| formula | system | theory | remark | A$_{iso}$(⁵⁹Co) [MHz] | ⁵⁹Co dipolar hyperfine term A$_{dip}$ (A$_∥$ = A$_{iso}$ + 2A_dip) [MHz] |
|---|---|---|---|---|---|
| wurtzite GaN | Co$_{Ga}$ defect, charge 0, spin 2, about Cs symmetry, nucleus: Co with 4 N at 1.94 to 1.96 Å, part of the defect and with the most spin | DD-PBE0 on HSE06 geometries | transition-metal guests' couplings missed their lab check; the orbital term is left out, and may be large | -124 | 43.4 |